DFT results

YCoBN (P4/nmm); r2SCAN; DOS at E$_{F}$ 0.23 per eV per atom
BiMgO$_{2}$F (P4mm); r2SCAN; average Bader volume per Bi atom 20.9 Å^3; average Bader volume per Mg atom 4.8 Å^3; average Bader volume per O atom 14.8 Å^3; average Bader volume per F atom 15.8 Å^3
BiMgF$_{6}$ (R$\bar{3}$); r2SCAN; principal EFG component V$_{zz}$ at the Bi site -2.84 ×10²¹ V/m²; EFG asymmetry (Bi) 0.00; absolute value of eQV_zz/h at the bismuth nucleus 29.0 MHz; highest Bi NQR frequency 4.83 MHz; principal EFG component V$_{zz}$ at the Mg site -0.194 ×10²¹ V/m²; EFG asymmetry (Mg) 0.00
Rb$_{2}$NpPuSe$_{4}$ (P2/m); r2SCAN+rVV10; 4p-projected electron count per Rb site in the occupied bands 6.0; occupied Rb 4p band center relative to the valence band maximum -11.80 eV; 6d-projected electron count per Np site in the occupied bands 1.9; 5f-projected electron count per Np site in the occupied bands 4.2; occupied Np 5f band center relative to the valence band maximum -0.72 eV; 6d-projected electron count per Pu site in the occupied bands 2.0
Ca$_{3}$Ni$_{4}$Ge$_{2}$ (C2/m); r2SCAN; principal EFG component V$_{zz}$ at the Ge site 11.2 ×10²¹ V/m²; EFG asymmetry (Ge) 0.26; absolute value of eQV_zz/h at the germanium nucleus 52.9 MHz; highest Ge NQR frequency 8.76 MHz
BaAg$_{2}$Cl$_{8}$ (I422); r2SCAN+rVV10 shifted to the HSE06 gap; theoretical blueshift of the absorption onset from the bandgap 0.28 eV; threshold energy for direct absorption of 10 per micrometer 2.04 eV; α$_{dir}$(589 nm) 12 per μm; ideal PCE at 0.5 μm absorber thickness (direct transitions only) 20.8 %
TlAl2Br8 (C2/m); r2SCAN+rVV10; absolute local spin moment on Tl including SOC 0.18 Bohr magnetons; net spin moment with SOC 0.71 μB per formula unit
V3Zn3C (Fd-3m); r2SCAN; E$_{form}$ -0.3 eV per atom
KBaSiO$_{3}$(OH) (P2$_{1}$); r2SCAN shifted to the HSE06 gap; refractive index along a* (λ = 589 nm) 1.63; RI at 589 nm (along b) 1.64; index of refraction for c-polarized light (589 nm) 1.64
Ni2InGa (P4/mmm); r2SCAN; real part ε$_{1}$ of the complex permittivity for 633 nm light 1.2; optical dielectric constant (imaginary part, 633 nm) 17
MgIr$_{2}$In$_{4}$ (R$\bar{3}$m); r2SCAN; ε$_{2}$^inter(0.5 eV) 57; ε$_{2}$^inter(0.75 eV) 38; ε$_{2}$^inter(1 eV) 37; ε$_{2}$^inter(1.25 eV) 25; ε$_{2}$^inter(1.5 eV) 21; ε$_{2}$^inter(2 eV) 15
KZnPS4 (P21/m); r2SCAN+rVV10; formation energy relative to the convex hull 68 meV atom⁻¹; energy of cohesion 3.42 eV per atom; density ρ 2.60 g/cm3
ScPdPtSn (F$\bar{4}$3m); r2SCAN; nearest-neighbour Pd–Sn distance 2.84 Å; nearest-neighbour Sc–Pd distance 2.84 Å; nearest-neighbour Sc–Pt distance 2.84 Å
cesium tetraperoxotantalate(V) (Cs$_{3}$Ta(O$_{2}$)$_{4}$) (I$\bar{4}$2m); r2SCAN; formation energy relative to the convex hull 102 meV atom⁻¹; energy of cohesion 4.30 eV per atom; density ρ 5.13 g/cm3; formation energy E$_{f}$ calculated with spin–orbit coupling (SOC) -1.572 eV per atom
Ca$_{3}$MnN$_{4}$ (Pnma); HSE06; theoretical smallest valence-to-conduction band separation at the same k-point 0.88 eV
BaZnTiF$_{7}$ (P2$_{1}$/c); r2SCAN+U; m*$_{DOS}$ (electrons) 17 m0; CB effective density of states at 300 K 1.8e+21 per cm³; separation between the lowest conduction band and the next one of the same spin 0.00 eV; energy distance to the bottom of the conduction band of opposite spin 0.65 eV; hole DOS mass m$_{dh}$ 21 m0; effective density of states in the valence band at 300 K 2.4e+21 per cm³
C$_{3}$H$_{10}$Cl$_{5}$Hg$_{2}$N (P$\bar{1}$); r2SCAN+rVV10 shifted to the HSE06 gap; refractive index n at 10° from [100] (λ = 589 nm) 1.73; refractive index at 29° from [001] at a wavelength of 589 nm 1.77; principal refractive index at 589 nm (14° from b) 1.87
CsNaHgS$_{2}$ (Cmme); r2SCAN+rVV10; mean atomic volume 30 Å³ per atom
C$_{16}$H$_{14}$O$_{4}$ (P$\bar{1}$); r2SCAN+rVV10; 2p-projected electron count per C site in the occupied bands 2.7; occupied C 2p band center relative to the valence band maximum -5.13 eV; 1s-projected electron count per H site in the occupied bands 0.7; occupied H 1s band center relative to the valence band maximum -5.78 eV; 2p-projected electron count per O site in the occupied bands 4.6; occupied O 2p band center relative to the valence band maximum -4.54 eV
HfRuRhGe (I$\bar{4}$m2); r2SCAN; nearest-neighbour Hf–Rh distance 2.72 Å; nearest-neighbour Hf–Ru distance 2.72 Å; nearest-neighbour Ru–Ge distance 2.72 Å
YSnBi$_{2}$ (P4/mmm); r2SCAN+rVV10; minimum Bi–Bi interatomic distance 3.13 Å; nearest-neighbour Y–Sn distance 3.22 Å
Sc$_{3}$Ni$_{2}$PdSn$_{3}$ (P$\bar{6}$2m); r2SCAN; ε$_{2}$^inter(3 eV) 15; ε$_{2}$^inter(5 eV) 9.5
Na$_{3}$TcCl$_{7}$ (Cm); r2SCAN+rVV10; Néel point 9.1 K; T$_{ord}$ (mean field) 13 K; asymptotic Curie temperature -13 K; total magnon bandwidth W$_{mag}$ 2.2 meV; maximum spin wave speed c$_{max}$ 1.4 km s⁻¹; lowest spin-wave speed c$_{min}$ 1.1 km s⁻¹
FeNiRh (I4mm); r2SCAN; mean net atomic charge of Fe from Bader analysis 0.60 e; mean net atomic charge of Ni from Bader analysis -0.10 e; mean net atomic charge of Rh from Bader analysis -0.50 e
Ca2RhIrN2 (Pmmm); r2SCAN; absorption cross section per unit volume of a small sphere in water from 400 to 700 nm 25 μm²/μm³; absorption cross section per unit volume of a small sphere in water from 700 to 1350 nm 8.3 μm²/μm³
Zr3Co2Ir (Cmmm); r2SCAN+SOC; magnetocrystalline anisotropy energy per unit volume 1.46 MJ/m³; MAE 0.47 meV per magnetic atom; magnetic anisotropy field H$_{K}$ 12 T; magnetic hardness parameter √(K/(μ₀M_s²)) 4.30; theoretical maximum energy product 20 kJ/m³; μ₀M_spin 0.32 T
Nb$_{3}$V$_{2}$Mo (Cmmm); r2SCAN; E$_{form}$ 0.0 eV per atom
SrLaSe$_{2}$ (P4/mmm); r2SCAN+rVV10; partial DOS of Sr 4d states at E$_{F}$ per eV and Sr atom 0.29; partial DOS of La 5d states at E$_{F}$ per eV and La atom 0.81; partial DOS of La 4f states at E$_{F}$ per eV and La atom 0.18; partial DOS of Se 4p states at E$_{F}$ per eV and Se atom 0.043
Sr$_{2}$NiF$_{7}$ (P2$_{1}$/c); r2SCAN+U; m*$_{DOS}$ (electrons) 16 m0; CB effective density of states at 300 K 1.6e+21 per cm³; separation between the lowest conduction band and the next one of the same spin 0.00 eV; energy distance to the bottom of the conduction band of opposite spin 1.48 eV; hole effective mass m$_{h}$* 7.2 m0; hole DOS mass m$_{dh}$ 8.0 m0
Ba$_{2}$Pt$_{3}$AgZn$_{4}$ (P$\bar{4}$m2); r2SCAN; DOS at E$_{F}$ with SOC 0.36 per eV per atom
La4Mg3Pd (P4/mmm); r2SCAN; density ρ 5.15 g/cm3
LiAc(SO$_{4}$)$_{2}$ (P$\bar{3}$m1); r2SCAN shifted to the HSE06 gap; threshold energy for direct absorption of 1 per micrometer 8.10 eV; theoretical blueshift of the absorption onset from the bandgap 0.75 eV; threshold energy for direct absorption of 10 per micrometer 8.52 eV; α$_{dir}$(589 nm) 0.00 per μm; ideal PCE at 0.5 μm absorber thickness (direct transitions only) 0.0 %